WC gives the (11-20) surface of AlB2 (P6/mmm) (6.0 Å film) a density of states N(E) averaged over approximately E_F ± 0.2 eV of 0.242 states/eV per atom.